Simulation summary

gas-phase oxidative addition Ru(Me-amd)2(CO) + CH3OH → RuH(Me-amd)2(CH3O)(CO), Me-amd: N,N'-dimethylacetamidinate
functional: ωB97X-D3(BJ)
Hirshfeld charge q_Ru in reactant 1: 0.47 e
length of the oxygen–hydrogen bond that reacts in the second reactant: 0.96 Å
Mayer bond order (MBO) of the reactive O–H bond in the second reactant: 0.98
Hirshfeld (stockholder) charge of oxygen in the second reactant: -0.26 e